Calculations on Mg migration by the vacancy mechanism in Ta2N (P-31m) (on Ta's site, paired with a vacancy of Ta) with optB86b-vdW on r²SCAN geometries (remark: not checked against measurements; activation energies built on it missed their lab check) yield a migration barrier within the (001) plane of 3.71 eV, an upper bound on the migration barrier for three-dimensional diffusion of 4.21 eV and a peak energy of the highest impurity–vacancy exchange step, measured from the most strongly bound impurity–vacancy pair of 1.56 eV. With DFT-r2SCAN, we obtain for diffusion of the pair of substitutional Sn and a vacancy on Al sites along the Σ3 (111)[1-10] symmetric tilt grain boundary in CsCl-type IrAl (remark: not checked against measurements) an activation energy for migration along [1-10] of 1.86 eV, an activation energy for migration along [11-2] of 1.86 eV, a minimum migration barrier over directions, relative to the bulk value of -0.68 eV and a migration barrier in the easiest direction minus the bulk's, plus the segregation energy of -1.08 eV. Calculations on Mg migration by the vacancy mechanism in PtAl2 (Fm-3m) (on Al's site, paired with a vacancy of Al) with DFT-r2SCAN (remark: not checked against measurements; activation energies built on it missed their lab check) yield a migration barrier in all three dimensions of 0.99 eV and a peak energy of the highest impurity–vacancy exchange step, measured from the most strongly bound impurity–vacancy pair of 0.46 eV. With RPBE, we obtain for Σ5 (310)[001] symmetric tilt grain-boundary diffusion of interstitial B in CsCl-type RuAl (remark: not checked against measurements) an activation energy for migration along [001] of 0.28 eV, an activation energy for migration along [1-30] of 2.26 eV, a minimum migration barrier over directions, relative to the bulk value of -1.02 eV and a migration barrier in the easiest direction minus the bulk's, plus the segregation energy of -2.29 eV. Calculations on diffusion of the pair of substitutional As and a vacancy on Si sites along the (114)[1-10] symmetric tilt grain boundary in C11b MoSi2 with DFT-PBEsol (remark: not checked against measurements) yield an activation energy for migration along [1-10] of 2.31 eV, an activation energy for migration along [22-1] of 3.30 eV, a minimum migration barrier over directions, relative to the bulk value of 1.40 eV and a migration barrier in the easiest direction minus the bulk's, plus the segregation energy of -1.07 eV. Calculations on an adatom of titanium on the C49 TiSi₂(021) surface whose outermost layer is silicon (most stable of the surface-atom displacements tried in the original surface cell) with DFT-PBEsol (remark: the same calculation in r2SCAN missed its lab check on pure metals' adatoms; a lower path may exist; may not be converged with the cell's size; uses lower magnetic states in which it wasn't relaxed) yield an E_m (∥ [100]) of 1.21 eV, an activation energy for diffusion along [100] (formation + migration), stoichiometric crystal at 300 °C of 2.71 eV and a migration barrier along [100] relative to the lowest metastable state on the path of 0.86 eV. Calculations on Na diffusion by exchange with a vacancy in NbSi₂ (P6₂22) (occupying the Si lattice site, associated with a missing Si atom) with RPBE on r²SCAN geometries (remark: not checked against measurements; activation energies built on it missed their lab check) yield an E_m along [001] of 1.40 eV, an upper bound on the migration barrier for three-dimensional diffusion of 1.55 eV and a peak energy of the highest impurity–vacancy exchange step, measured from the most strongly bound impurity–vacancy pair of 0.08 eV. Calculations on Ga diffusion by exchange with a vacancy in Ni₂Al₃ (P-3m1) (occupying the Al lattice site, associated with a missing Al atom) with PBEsol on r²SCAN geometries (remark: not checked against measurements; an upper bound; activation energies built on it missed their lab check) yield a migration barrier within the (001) plane of 0.63 eV, an upper bound on the migration barrier for three-dimensional diffusion of 1.00 eV and a peak energy of the highest impurity–vacancy exchange step, measured from the most strongly bound impurity–vacancy pair of 0.47 eV. With RPBE, we obtain for diffusion of the pair of substitutional Zn and a vacancy on Al sites along the Σ5 (210)[001] symmetric tilt grain boundary in L12 Al3Sc (remark: not checked against measurements) an activation energy for migration along [001] of 0.67 eV, an activation energy for migration along [1-20] of 0.67 eV, a minimum migration barrier over directions, relative to the bulk value of -0.27 eV and a migration barrier in the easiest direction minus the bulk's, plus the segregation energy of -1.26 eV. Calculations on In migration by the vacancy mechanism in RuTi (Pm-3m) (on Ru's site, paired with a vacancy of Ru) with RPBE on r²SCAN geometries (remark: not checked against measurements; a structure wasn't relaxed in its final electronic state; an upper bound; activation energies built on it missed their lab check) yield a migration barrier in all three dimensions of 3.85 eV and a peak energy of the highest impurity–vacancy exchange step, measured from the most strongly bound impurity–vacancy pair of 1.33 eV. Calculations on Ti diffusion by exchange with a vacancy in Os (P6₃/mmc) (occupying the Os lattice site, associated with a missing Os atom) with optB86b-vdW on r²SCAN geometries (remark: not checked against measurements) yield a migration barrier within the (001) plane of 3.07 eV, an upper bound on the migration barrier for three-dimensional diffusion of 3.15 eV, a peak energy of the highest impurity–vacancy exchange step, measured from the most strongly bound impurity–vacancy pair of 1.53 eV and a binding energy of the solute–vacancy pair (positive values mean binding) of 0.05 eV. Calculations on Ru migration by the vacancy mechanism in TaB2 (P6/mmm) (on Ta's site, paired with a vacancy of Ta) with HSE06 on r²SCAN geometries (remark: not checked against measurements; a hybrid on so coarse a k-mesh is unreliable in a metal; activation energies built on it missed their lab check) yield a migration barrier within the (001) plane of 4.90 eV. Calculations on diffusion of the pair of substitutional W and a vacancy on Rh sites in bulk CsCl-type RhAl with DFT-PBEsol (remark: not checked against measurements) yield a migration barrier E_m of 3.74 eV. With DFT-r2SCAN, we obtain for Ti migration by the vacancy mechanism in Ag (Fm-3m) (on Ag's site, paired with a vacancy of Ag) (remark: not checked against measurements) a migration barrier in all three dimensions of 0.72 eV, a peak energy of the highest impurity–vacancy exchange step, measured from the most strongly bound impurity–vacancy pair of 0.72 eV and a binding energy of the solute–vacancy pair (positive values mean binding) of 0.01 eV. With PBEsol on r²SCAN geometries, we obtain for Ga diffusion by exchange with a vacancy in MoC (P-6m2) (occupying the Mo lattice site, associated with a missing Mo atom) (remark: not checked against measurements; activation energies built on it missed their lab check) a migration barrier within the (001) plane of 3.39 eV, an upper bound on the migration barrier for three-dimensional diffusion of 4.09 eV and a peak energy of the highest impurity–vacancy exchange step, measured from the most strongly bound impurity–vacancy pair of 1.40 eV. Calculations on Hf migration by the vacancy mechanism in RuSi (Pm-3m) (on Si's site, paired with a vacancy of Si) with DFT-r2SCAN (remark: not checked against measurements; activation energies built on it missed their lab check) yield a migration barrier in all three dimensions of 4.09 eV and a peak energy of the highest impurity–vacancy exchange step, measured from the most strongly bound impurity–vacancy pair of 4.09 eV.